DFT results

When tetragonal barium dioxide (+1.5% shear, axes [110] and [001]) is calculated with r2SCAN (remark: doubtful), the distance from barium to the closest atom in its first coordination shell is 2.684 Å.